Simulation summary

Formula & Space group & System & Theory & Remark & Result \\
\hline
BaY2Si2O7F2 & P-1 & - & r2SCAN & - & isochoric specific heat at 298 K 0.488 J/(g K) \\
Na5Al(PO4)2F2 & P-3 & - & r2SCAN & without LO-TO splitting & top optical phonon 1158 cm⁻¹ \\
paramontroseite VO2 & - & temp. 600 K & r2SCAN+U & - & lattice thermal conductivity 5.7 W/(m K); isotopically pure lattice thermal conductivity 5.7 W/(m K); lattice thermal conductivity in 100 nm grains 4.5 W/(m K); lattice thermal diffusivity 1.6 mm²/s; isochoric heat capacity 3.52 MJ/(m³ K); heat capacity weighted anharmonic linewidth percent of frequency 5.6 \\
CaSn2F6 & P-1 & holes & r2SCAN+SOC & - & Seebeck coefficient at 900 K (doping 1e+18 per cm³) 749 μV/K; Seebeck coefficient at 900 K (doping 1e+19 per cm³) 551 μV/K; Seebeck coefficient at 900 K (doping 1e+20 per cm³) 352 μV/K; Seebeck coefficient at 900 K (doping 1e+21 per cm³) 151 μV/K \\